Simulation summary

| Crystal | Symmetry | System | Method | Strain energy [meV atom⁻¹] | Average in-plane stress (tensile positive) [GPa] |
|---|---|---|---|---|---|
| SnPtS4 | C2/m | under biaxial strain of -1.5% in the (001) plane | PET-MAD-S 1.6+D3(BJ) (machine-learned potential) | 3.524 | -1.810 |